Relaxed structures from a DFT study of interstitial O at the coincidence interface of NiAl(110) with O-terminated α-quartz SiO2(0001)

They can include metastable forms and reference structures, such as a clean host or a free molecule. Learned potentials proposed many of the starting structures, and made any amorphous part.

A slab (Al92Ni92O97Si40, net moment 1.6 μB), relaxed in r2SCAN with the first 54 atoms held:
321
Lattice="8.5906 0 0 0 20.2483 0 0 0 36.5" pbc="T T F"
Si 1.721 12.199 15.049
O 2.204 10.683 15.067
Si 1.805 7.101 15.336
Si 5.924 9.851 15.316
Si 1.688 17.089 15.341
Si 6.051 14.707 15.378
Si 6.151 19.43 15.353
Si 1.35 2.234 15.541
Si 5.831 4.633 15.468
O 5.475 0.411 16.125
O 1.165 8.38 16.137
O 6.087 8.532 16.229
O 5.422 11.062 16.289
O 6.557 13.489 16.318
O 2.344 15.921 16.283
O 1.01 3.581 16.354
O 2.326 6.003 16.386
O 5.229 15.69 16.383
O 0.728 17.831 16.438
O 6.41 18.176 16.367
O 6.87 3.853 16.504
Al 2.36 9.73 16.47
O 1.416 0.973 16.603
O 4.889 5.296 16.65
O 1.46 12.817 16.575
Al 8.49 4.444 17.481
Al 3.287 5 17.531
Al 5.874 12.322 17.498
Al 5.809 16.915 17.548
Al 3.006 16.685 17.829
Al 0.069 16.781 17.811
Al 0.117 0.612 17.944
Al 2.833 0.674 17.907
Al 5.644 0.659 17.853
Al 0.334 8.46 17.875
Al 0.188 12.48 17.932
Al 2.891 12.56 17.924
Ni 1.487 14.754 17.912
Al 5.774 8.43 17.958
Ni 4.417 14.513 18.017
Ni 7.367 14.653 18.017
Al 5.869 4.613 18.116
Ni 4.17 10.477 18.078
Ni 1.561 18.764 18.133
Ni 7.201 18.951 18.122
Ni 7.101 2.482 18.219
Ni 1.925 3.15 18.195
Ni 1.363 6.28 18.234
Ni 4.206 18.799 18.171
Ni 4.3 2.659 18.31
Ni 7.466 6.517 18.319
Ni 7.521 10.481 18.267
Ni 2.962 8.428 18.371
Ni 1.549 10.507 18.466
O 3.621 18.619 6.503
O 4.514 12.816 6.594
O 8.092 16.008 6.605
O 0.291 10.148 6.722
O 0.007 0.394 6.842
O 4.611 2.855 6.845
O 8.556 5.292 6.85
O 4.35 7.268 6.871
O 5.251 11.876 7.678
O 0.921 4.362 7.766
O 5.013 16.924 7.788
O 0.91 19.724 7.814
O 5.271 1.83 7.905
O 0.966 9.303 7.92
Si 7.526 16.324 8.05
Si 3.849 18.122 8.016
O 5.218 6.629 8.071
Si 4.05 12.869 8.143
Si 8.335 10.337 8.233
O 6.292 17.476 8.171
Si 8.287 0.368 8.429
Si 4.066 2.82 8.366
Si 8.296 5.201 8.441
Si 3.971 7.627 8.402
O 2.629 12.287 8.579
O 6.916 9.77 8.678
O 6.962 14.955 8.741
O 2.579 17.402 8.697
O 2.62 2.278 8.757
O 7.056 4.423 9.072
O 2.668 7.04 9.104
O 4.365 9.041 9.065
O 0.115 11.643 9.106
O 4.424 14.099 9.107
O 8.552 17.045 9.09
O 4.402 19.228 9.071
O 7.015 19.919 9.058
O 0.128 1.599 9.385
O 4.447 3.979 9.425
O 0.092 6.423 9.422
Si 5.734 9.573 9.749
Si 1.529 12.128 9.748
Si 5.808 14.618 9.795
Si 1.382 17.335 9.763
Si 5.694 19.638 9.929
Si 1.564 2.074 9.953
Si 5.845 4.386 10.131
Si 1.427 6.998 10.13
O 5.403 10.953 10.513
O 1.348 13.518 10.524
O 1.288 18.725 10.611
O 5.352 0.792 10.682
O 1.102 8.476 10.689
O 5.471 15.912 10.691
O 1.327 3.46 10.762
O 5.668 5.837 10.816
O 6.233 8.46 10.813
O 2.006 10.987 10.791
O 6.308 13.432 10.779
O 1.712 16.15 10.815
O 2.147 0.959 10.964
O 6 18.515 11.058
O 6.157 3.274 11.268
O 1.823 5.998 11.356
Si 1.655 9.666 11.636
Si 5.829 12.111 11.555
Si 1.589 14.737 11.551
Si 6.062 7.129 11.69
Si 5.788 17.074 11.746
Si 1.778 19.813 11.689
Si 5.725 1.823 11.849
Si 1.515 4.523 11.953
O 3.014 9.156 12.33
O 2.977 14.537 12.372
O 7.461 6.892 12.469
O 7.064 11.631 12.46
O 4.531 12.423 12.475
O 0.285 14.746 12.534
O 3.07 19.315 12.512
O 7.15 16.767 12.577
O 4.382 2.006 12.743
O 0.517 10.003 12.729
O 4.487 17.105 12.73
O 0.581 20.116 12.73
O 6.929 1.279 12.767
O 0.125 4.592 12.815
O 4.872 7.338 12.764
O 2.749 4.112 12.925
Si 3.886 13.626 13.338
Si 3.948 8.472 13.431
Si 8.174 15.881 13.443
Si 8.122 11.024 13.493
Si 3.876 18.368 13.533
Si 8.121 0.66 13.641
Si 8.047 5.869 13.561
Si 3.683 3.058 13.72
O 0.822 16.733 14.042
O 4.851 9.607 14.132
O 5.101 14.361 14.114
O 5.176 19.107 14.118
O 0.358 12.251 14.18
O 0.23 1.899 14.435
O 0.664 6.549 14.373
O 4.873 3.827 14.499
O 2.901 13.115 14.499
O 6.825 5.527 14.576
O 3.068 7.731 14.57
O 7.354 10.218 14.66
O 7.588 19.859 14.745
O 2.797 2.309 14.84
O 7.402 15.331 14.755
O 2.925 17.975 14.787
Ni 7.177 16.69 19.719
Ni 4.483 12.616 19.764
Ni 7.215 12.614 19.831
Ni 1.524 16.653 19.849
Ni 4.453 16.68 19.782
Ni 7.221 0.531 19.928
Al 0.12 14.621 19.904
Al 2.964 14.636 19.872
Al 5.851 14.646 19.9
Ni 1.514 0.437 19.988
Ni 4.362 0.495 19.997
Al 0.156 2.539 19.965
Ni 7.339 4.53 20.023
Ni 4.299 4.553 20.011
Al 5.811 6.529 20.037
Al 2.991 6.612 20.003
Ni 7.272 8.548 19.997
Al 5.835 10.588 19.98
Ni 1.552 12.591 20.021
Al 0.061 18.699 19.986
Al 5.801 18.744 19.992
Al 5.798 2.544 20.133
Ni 1.556 4.579 20.133
Ni 4.518 8.578 20.129
Al 2.92 18.691 20.058
Al 2.91 2.478 20.176
Al 0.157 6.573 20.217
Ni 1.48 8.596 20.246
Al 0.077 10.595 20.238
Al 3.064 10.559 20.167
Ni 1.545 14.634 21.889
Ni 7.241 14.642 21.922
Ni 4.417 14.66 21.894
Al 0.066 16.654 21.899
Al 2.977 16.655 21.905
Al 5.836 16.673 21.911
Al 0.074 0.477 22.006
Al 2.944 0.458 22.05
Al 5.826 0.477 22.026
Ni 7.282 2.508 22.045
Ni 4.405 6.539 22.048
Al 0.08 12.637 22.016
Al 3.02 12.636 21.994
Al 5.818 12.637 21.955
Ni 1.485 18.678 22.013
Ni 4.406 18.677 21.998
Ni 7.244 18.694 22.01
Ni 1.486 2.497 22.095
Ni 4.384 2.494 22.089
Al 0.11 4.53 22.109
Al 2.96 4.53 22.11
Al 5.825 4.522 22.067
Ni 7.229 6.527 22.09
Ni 1.595 6.566 22.131
Al 3.006 8.572 22.133
Al 5.859 8.562 22.108
Ni 1.58 10.61 22.13
Ni 4.455 10.599 22.112
Ni 7.195 10.624 22.101
Al 0.075 8.575 22.155
Al 0.104 14.641 23.948
Al 2.971 14.647 23.946
Ni 1.534 16.665 23.907
Ni 1.508 0.486 24.044
Ni 1.567 12.607 24.029
Ni 7.214 12.625 24.045
Al 5.818 14.657 23.961
Ni 4.406 16.686 23.974
Ni 7.234 16.67 23.997
Al 0.089 18.7 24.023
Al 2.947 18.699 24.006
Al 5.824 18.697 24.034
Ni 4.404 0.473 24.053
Ni 7.248 0.488 24.065
Al 0.094 2.516 24.109
Al 2.954 2.501 24.106
Al 5.828 2.496 24.1
Ni 1.551 4.541 24.144
Ni 4.387 4.504 24.107
Ni 7.256 4.532 24.132
Al 0.108 6.549 24.111
Al 2.999 6.546 24.146
Al 5.814 6.537 24.13
Al 0.092 10.602 24.082
Al 2.992 10.598 24.107
Al 5.835 10.604 24.127
Ni 4.42 12.622 24.092
Ni 1.547 8.579 24.154
Ni 4.42 8.567 24.155
Ni 7.252 8.564 24.151
Ni 7.283 14.675 25.946
Al 0.175 16.662 25.926
Al 2.946 0.482 26.047
Al 0.094 12.634 25.992
Ni 1.546 14.622 25.97
Ni 4.353 14.682 25.957
Al 2.913 16.675 25.96
Ni 4.334 18.696 26.009
Ni 7.294 18.669 26.037
Al 5.826 0.417 26.109
Al 0.106 0.488 26.059
Ni 1.541 2.523 26.132
Ni 4.387 2.488 26.142
Ni 7.254 2.512 26.117
Al 5.773 4.525 26.11
Al 0.143 4.552 26.148
Ni 1.565 6.546 26.113
Ni 7.259 6.523 26.108
Ni 1.522 10.613 26.08
Ni 4.411 10.6 26.1
Ni 7.268 10.624 26.091
Al 3.002 12.617 26.116
Al 5.785 16.668 26.092
Ni 1.532 18.718 26.053
Al 2.983 4.527 26.203
Ni 4.391 6.562 26.213
Al 0.105 8.552 26.156
Al 2.965 8.587 26.158
Al 5.846 8.581 26.16
Al 5.779 12.705 26.21
Ni 1.482 12.635 27.923
Ni 7.353 12.603 27.943
Ni 4.184 16.586 27.945
Ni 7.459 16.667 27.855
Ni 1.565 0.459 27.984
Ni 4.333 0.479 28.025
Ni 7.295 0.492 28.029
Ni 7.227 4.489 27.97
Ni 5.876 14.756 27.954
Ni 1.491 16.679 28.03
Ni 5.782 18.541 27.973
Ni 0.109 6.577 28.128
Ni 1.51 8.618 28.059
Ni 7.319 8.633 28.065
Ni 4.382 8.654 28.07
Al 0.07 14.592 28.055
Al 2.98 14.574 28.077
Al 0.076 18.769 28.104
Al 5.817 2.449 28.16
Al 0.116 2.457 28.208
Al 2.96 2.503 28.249
Ni 1.503 4.486 28.179
Ni 4.457 4.577 28.237
Al 5.921 6.657 28.184
Al 0.121 10.639 28.228
Al 2.933 10.645 28.157
Al 5.87 10.612 28.152
Al 3.024 18.68 28.165
Al 2.858 6.575 28.27
Al 5.862 16.721 29.569
Al 5.833 20.009 29.698
Al 8.548 5.065 29.901
Al 5.94 4.559 30.025
Al 8.588 16.674 29.951
O 7.288 4.806 31.069
